DFT results

We ran DFT-LDA on polar orthorhombic (Pca21) HfO2 with La on 12.5% of the cation sites and compensating vacancies on 3.12% of the O sites, with the dopants filling adjacent cation planes in turn, normal to the polar phase's a axis (stress-free, Hf28La4O62 cell) and found that its mean static permittivity (at fixed strain) is 24.4, its static permittivity along the long axis a (at fixed strain) is 20.6, its static permittivity along b (at fixed strain) is 25.6 and its static permittivity along the polar axis c (at fixed strain) is 26.9. We ran r2SCAN meta-GGA on polar orthorhombic Hf0.75Zr0.25O2 (space group 29) with cation-site Mg at 3.12% and compensating O vacancies on 1.56% of the O sublattice (cell and ions relaxed to zero stress, single Hf23Zr8MgO63 SQS cell) and found that its mean static permittivity (at fixed strain) is 22.4, its static permittivity along the long axis a (at fixed strain) is 19.6, its static permittivity along b (at fixed strain) is 23.9 and its static permittivity along the polar axis c (at fixed strain) is 23.7. We ran GGA-PBEsol on polar orthorhombic (Pca21) HfO2 with Sr on 6.25% of the cation sites and Mo on 6.25% of the cation sites (cell and ions relaxed to zero stress, single Hf28Sr2Mo2O64 SQS cell) and found that its mean static permittivity (at fixed strain) is 26.3, its static permittivity along the long axis a (at fixed strain) is 22.4, its static permittivity along b (at fixed strain) is 29.3 and its static permittivity along the polar axis c (at fixed strain) is 27.2. When polar orthorhombic (Pca21) HfO2 with Tb on 6.25% of the cation sites and compensating vacancies on 1.56% of the O sites (stress-free, one quasi-random Hf30Tb2O63 cell) is calculated with HSE06 hybrid DFT, the mean static permittivity (at fixed strain) is 21.1, the static permittivity along the long axis a (at fixed strain) is 18.5, the static permittivity along b (at fixed strain) is 22.3 and the static permittivity along the polar axis c (at fixed strain) is 22.4. We ran HSE06 hybrid DFT on charge-compensated Mg-doped tetragonal Hf0.25Zr0.75O2 (P42/nmc) with Mg on 3.12% of cation sites and vacancies on 1.56% of O sites (cell and ions relaxed to zero stress, single Zr24Hf7MgO63 SQS cell) (remark: the same calculation in r2SCAN+rVV10 missed its lab check) and found that its mean static permittivity (at fixed strain) is 56.7, its lowest principal static permittivity (at fixed strain) is 19.1, its middle principal static permittivity (at fixed strain) is 74.1 and its highest principal static permittivity (at fixed strain) is 76.7. We ran GGA-PBEsol on perovskite CaTiO3 with 1 Ca replaced by Nd and 1 Ti by Al in a supercell of 8 formula units (constant-strain, single-domain values at 0 K for one stress-free quasirandom P1 structure, pseudocubic axes ordered a ≤ b ≤ c) (remark: the same calculation in r2SCAN+rVV10 missed its lab check; the perovskite cell's tilts and polarity may come from its cation order; the cell is polar, so this may be a frozen ferroelectric's response; r2SCAN+rVV10 overestimates undoped CaTiO3's permittivity) and found that its mean static permittivity is 186, its static permittivity along a is 186, its static permittivity along b is 262 and its static permittivity along c is 110. When monoclinic (P21/c) Hf0.5Zr0.5O2 with Ti on 12.5% of the cation sites (clamped to the polar phase's (001) plane at -2% biaxial strain, in its own lowest orientation, one quasi-random Hf14Zr14Ti4O64 cell) is calculated with GGA-PBEsol (remark: not checked against measurements), the mean static permittivity (at fixed strain) is 20.7, the static permittivity normal to the film (at fixed strain, with its long axis along the film's normal and its twofold axis in the film's plane) is 16.8, the mean optical permittivity is 5.45, the lowest principal static permittivity (at fixed strain) is 16.4, the middle principal static permittivity (at fixed strain) is 22.4 and the highest principal static permittivity (at fixed strain) is 23.2. We ran r2SCAN+rVV10 on charge-compensated Ca-doped tetragonal Hf0.75Zr0.25O2 (P42/nmc) with Ca on 6.25% of cation sites and vacancies on 3.12% of O sites (cell and ions relaxed to zero stress, single Hf23Zr7Ca2O62 SQS cell) (remark: this method missed its lab check; the tetragonal cell is distorted, and is tetragonal only on average; linear only in small fields) and found that its mean static permittivity (at fixed strain) is 30.8, its lowest principal static permittivity (at fixed strain) is 25.9, its middle principal static permittivity (at fixed strain) is 28.4 and its highest principal static permittivity (at fixed strain) is 38.1. When monoclinic (P21/c) Hf0.75Zr0.25O2 with Gd on 12.5% of the cation sites and compensating vacancies on 3.12% of the O sites (stress-free, one quasi-random Hf21Zr7Gd4O62 cell) is calculated with r2SCAN+rVV10, the mean static permittivity (at fixed strain) is 17.8, the lowest principal static permittivity (at fixed strain) is 15.3, the middle principal static permittivity (at fixed strain) is 18.4 and the highest principal static permittivity (at fixed strain) is 19.8. We ran DFT-LDA on perovskite SrZrO3 with 1 Bi_Sr and 1 Na_Sr substitutions in 8 formula units (most stable configuration found, fully relaxed, Pm symmetry, pseudocubic a ≤ b ≤ c, clamped single-domain values at 0 K) (remark: the same calculation in r2SCAN+rVV10 missed its lab check; a very soft mode makes the permittivity uncertain along one axis; functionals give different space groups; the cell is polar, so this may be a frozen ferroelectric's response) and found that its mean static permittivity is 49.7, its static permittivity along a is 40.3, its static permittivity along b is 61.3 and its static permittivity along c is 47.5. We ran DFT-LDA on perovskite-type BaTiO3 containing 1 K on Ba sites and 1 Nb on Ti sites per 8 formula units (single SQS realization, stress-free, space group Cm, pseudocubic a ≤ b ≤ c, single-domain, 0 K, fixed-strain (clamped) response) (remark: the same calculation in r2SCAN+rVV10 missed its lab check; the cell is polar, so this may be a frozen ferroelectric's response) and found that its mean static permittivity is 77.5, its static permittivity along a is 76.8, its static permittivity along b is 77.8 and its static permittivity along c is 77.8. We ran r2SCAN meta-GGA on monoclinic Hf0.5Zr0.5O2, space group P21/c, with Ba on 3.12% and Ta on 6.25% of cation sites (cell and ions relaxed to zero stress, single Zr15Hf14Ta2BaO64 SQS cell) and found that its mean static permittivity (at fixed strain) is 20.4, its lowest principal static permittivity (at fixed strain) is 16.4, its middle principal static permittivity (at fixed strain) is 21.7 and its highest principal static permittivity (at fixed strain) is 23.2. When tetragonal (P42/nmc) ZrO2:Sc,H with Sc at a cation-site fraction of 6.25% and H at an anion-site fraction of 3.12% (cell and ions relaxed to zero stress, single Zr30Sc2O62H2 SQS cell) is calculated with r2SCAN meta-GGA (remark: the same calculation in r2SCAN+rVV10 missed its lab check), the mean static permittivity (at fixed strain) is 51.3, the lowest principal static permittivity (at fixed strain) is 18.7, the middle principal static permittivity (at fixed strain) is 65.5 and the highest principal static permittivity (at fixed strain) is 69.8. When perovskite GdScO3 ((111) film at +2% biaxial strain, space group P21/c, pseudocubic axes a ≤ b ≤ c, single domain at 0 K and fixed strain) is calculated with DFT-LDA (remark: not checked against measurements), the mean static permittivity is 24.4, the static permittivity normal to the film is 25.7, the static permittivity along a is 22.7, the static permittivity along b is 22.7 and the static permittivity along c is 28.0. When monoclinic Hf0.5Zr0.5O2, space group P21/c, with Sr on 3.12% and W on 3.12% of cation sites (cell and ions relaxed to zero stress, single Hf15Zr15SrWO64 SQS cell) is calculated with r2SCAN meta-GGA, the mean static permittivity (at fixed strain) is 19.8, the lowest principal static permittivity (at fixed strain) is 16.1, the middle principal static permittivity (at fixed strain) is 20.8 and the highest principal static permittivity (at fixed strain) is 22.6. When Hf0.5Zr0.5O2 with the monoclinic P21/c structure, Ho acceptors on 12.5% of the cation sublattice, O-site vacancies (3.12%) providing charge compensation (cell and ions relaxed to zero stress, single Hf14Zr14Ho4O62 SQS cell) is calculated with r2SCAN+rVV10, the mean static permittivity (at fixed strain) is 18.1, the lowest principal static permittivity (at fixed strain) is 15.6, the middle principal static permittivity (at fixed strain) is 18.6 and the highest principal static permittivity (at fixed strain) is 20.2. When monoclinic Hf0.5Zr0.5O2, space group P21/c, with Al on 12.5% and Mo on 6.25% of cation sites (cell and ions relaxed to zero stress, single Hf13Zr13Al4Mo2O64 SQS cell) is calculated with HSE06 hybrid DFT, the mean static permittivity (at fixed strain) is 20.9, the lowest principal static permittivity (at fixed strain) is 15.7, the middle principal static permittivity (at fixed strain) is 21.3 and the highest principal static permittivity (at fixed strain) is 25.8. We ran DFT-LDA on monoclinic ZrO2, space group P21/c, with Mg on 6.25% and Mo on 6.25% of cation sites (cell and ions relaxed to zero stress, single Zr28Mg2Mo2O64 SQS cell) and found that its mean static permittivity (at fixed strain) is 21.1, its lowest principal static permittivity (at fixed strain) is 16.9, its middle principal static permittivity (at fixed strain) is 22.1 and its highest principal static permittivity (at fixed strain) is 24.1. When tetragonal HfO2:Al,V (P42/nmc, 9.38% Al and 9.38% V relative to all cations) (cell and ions relaxed to zero stress, single Hf26Al3V3O64 SQS cell) is calculated with r2SCAN+rVV10 (remark: this method missed its lab check; the tetragonal cell is distorted, and is tetragonal only on average), the mean static permittivity (at fixed strain) is 28.2, the lowest principal static permittivity (at fixed strain) is 17.7, the middle principal static permittivity (at fixed strain) is 25.9 and the highest principal static permittivity (at fixed strain) is 41.0. We ran GGA-PBEsol on HfO2 in the polar orthorhombic (Pca2₁) phase with anion-site N (3.12%) and compensating vacancies on 1.56% of the O sites ((001)-oriented film, -2% biaxial strain, Hf32O61N2 supercell) (remark: not checked against measurements) and found that its mean static permittivity (at fixed strain) is 20.6, its static permittivity normal to the film (at fixed strain) is 21.8, its mean optical permittivity is 5.23, its static permittivity along the long axis a (at fixed strain) is 18.6, its static permittivity along b (at fixed strain) is 21.6 and its static permittivity along the polar axis c (at fixed strain) is 21.8. We ran GGA-PBEsol on charge-compensated Mg-doped tetragonal Hf0.5Zr0.5O2 (P42/nmc) with Mg on 6.25% of cation sites and vacancies on 3.12% of O sites (εxx = εyy = -2% referred to the polar phase's (111) plane, this phase's own lowest-energy orientation, one SQS realization, Hf15Zr15Mg2O62) (remark: the same calculation in r2SCAN+rVV10 missed its lab check; the tetragonal cell is distorted, and is tetragonal only on average) and found that its mean static permittivity (at fixed strain) is 35.5, its static permittivity normal to the film (at fixed strain, with its fourfold axis at about 55° to the film's normal) is 28.6, its lowest principal static permittivity (at fixed strain) is 21.6, its middle principal static permittivity (at fixed strain) is 30.9 and its highest principal static permittivity (at fixed strain) is 54.1. When anatase TiO2 co-doped with 1 Pb and 2 Ta on Ti sites per 16 formula units (lowest-energy configuration found, relaxed to zero stress, space group P1, parent anatase axes with a ≤ b, single domain at 0 K and constant strain) is calculated with GGA-PBEsol (remark: the same calculation in r2SCAN+rVV10 missed its lab check; the cell is polar, so this may be a frozen ferroelectric's response), the mean static permittivity is 39.1, the static permittivity along a is 42.0, the static permittivity along b is 51.4 and the static permittivity along c is 23.8. We ran DFT-LDA on charge-compensated Ba-doped tetragonal HfO2 (P42/nmc) with Ba on 6.25% of cation sites and vacancies on 3.12% of O sites (εxx = εyy = 0% referred to the polar phase's (111) plane, this phase's own lowest-energy orientation, one SQS realization, Hf30Ba2O62) (remark: the same calculation in r2SCAN+rVV10 missed its lab check; the tetragonal cell is distorted, and is tetragonal only on average) and found that its mean static permittivity (at fixed strain) is 27.2, its static permittivity normal to the film (at fixed strain, with its fourfold axis at about 55° to the film's normal) is 28.2, its lowest principal static permittivity (at fixed strain) is 23.5, its middle principal static permittivity (at fixed strain) is 28.3 and its highest principal static permittivity (at fixed strain) is 29.7. We ran GGA-PBEsol on Ba-doped SrTiO3 perovskite (4 Ba replacing Sr per 8 f.u.) (one quasi-random cell, (110) film clamped to the lattice of SrRuO3, space group Cc, pseudocubic axes a ≤ b, single domain at 0 K and fixed strain) (remark: the same calculation in r2SCAN+rVV10 missed its lab check; functionals disagree over twofold along one direction; functionals give different space groups; for one orientation of the dopants; the cell is polar, so this may be a frozen ferroelectric's response; omits the quantum motion that keeps real SrTiO3 non-polar) and found that its mean static permittivity is 234, its static permittivity normal to the film is 70.0, its static permittivity along a is 83.4, its static permittivity along b is 83.4 and its static permittivity along c is 540. We ran DFT-LDA on tetragonal (P42/nmc) ZrO2 with Mg on 6.25% of the cation sites and Ta on 12.5% of the cation sites (stress-free, one quasi-random Zr26Ta4Mg2O64 cell) (remark: the same calculation in r2SCAN+rVV10 missed its lab check) and found that its mean static permittivity (at fixed strain) is 49.1, its lowest principal static permittivity (at fixed strain) is 20.7, its middle principal static permittivity (at fixed strain) is 54.6 and its highest principal static permittivity (at fixed strain) is 72.1. We ran r2SCAN+rVV10 on La–Ti co-doped polar o-phase Hf0.5Zr0.5O2 (Pca2_1) with La on 12.5% and Ti on 6.25% of cation sites, compensated by vacancies on 3.12% of O sites (cell and ions relaxed to zero stress, single Hf13Zr13La4Ti2O62 SQS cell) and found that its mean static permittivity (at fixed strain) is 26.1, its static permittivity along the long axis a (at fixed strain) is 22.2, its static permittivity along b (at fixed strain) is 25.5 and its static permittivity along the polar axis c (at fixed strain) is 30.6. When tetragonal HfO2:Sr,Mo (P42/nmc, 3.12% Sr and 3.12% Mo relative to all cations) (cell and ions relaxed to zero stress, single Hf30SrMoO64 SQS cell) is calculated with DFT-LDA (remark: the same calculation in r2SCAN+rVV10 missed its lab check; the cell is held, and may deform if free; linear only in small fields), the mean static permittivity (at fixed strain) is 47.5, the lowest principal static permittivity (at fixed strain) is 21.3, the middle principal static permittivity (at fixed strain) is 47.1 and the highest principal static permittivity (at fixed strain) is 74.1. We ran r2SCAN+rVV10 on monoclinic (P21/c) ZrO2 with Sr on 3.12% of the cation sites and Nb on 6.25% of the cation sites (stress-free, one quasi-random Zr29Nb2SrO64 cell) and found that its mean static permittivity (at fixed strain) is 21.0, its lowest principal static permittivity (at fixed strain) is 16.7, its middle principal static permittivity (at fixed strain) is 22.3 and its highest principal static permittivity (at fixed strain) is 24.0. We ran r2SCAN+rVV10 with PBEsol's Born charges and ε∞ on a SrZrO3–BaZrO3 perovskite superlattice with (111) orientation (cation planes alternating 3 then 1, stress-free, P21, a ≤ b ≤ c in pseudocubic axes, single domain at 0 K, constant-strain (clamped)) (remark: not checked against measurements; the cell is polar, so this may be a frozen ferroelectric's response) and found that its mean static permittivity is 36.8, its static permittivity normal to the layers is 39.6, its static permittivity along a is 37.7, its static permittivity along b is 36.4 and its static permittivity along c is 36.4. When La/F co-substituted polar orthorhombic Hf0.5Zr0.5O2, La at 12.5% of the cation sublattice and F at 6.25% of the anion sublattice (cell and ions relaxed to zero stress, single Hf14Zr14La4O60F4 SQS cell) is calculated with GGA-PBEsol, the mean static permittivity (at fixed strain) is 25.4, the static permittivity along the long axis a (at fixed strain) is 21.8, the static permittivity along b (at fixed strain) is 26.6 and the static permittivity along the polar axis c (at fixed strain) is 27.8. When monoclinic Hf0.5Zr0.5O2, space group P21/c, with Sc on 9.38% and V on 9.38% of cation sites (cell and ions relaxed to zero stress, single Hf13Zr13Sc3V3O64 SQS cell) is calculated with GGA-PBEsol, the mean static permittivity (at fixed strain) is 23.6, the lowest principal static permittivity (at fixed strain) is 17.9, the middle principal static permittivity (at fixed strain) is 25.1 and the highest principal static permittivity (at fixed strain) is 27.7. We ran GGA-PBEsol on P42/nmc HfO2 with S replacing 1.56% of the anions (σ = 0, Hf32O63S supercell) (remark: the same calculation in r2SCAN+rVV10 missed its lab check; the tetragonal cell is distorted, and is tetragonal only on average; the cell is held, and may deform if free; functionals disagree widely) and found that its mean static permittivity (at fixed strain) is 25.6, its lowest principal static permittivity (at fixed strain) is 17.0, its middle principal static permittivity (at fixed strain) is 28.2 and its highest principal static permittivity (at fixed strain) is 31.6.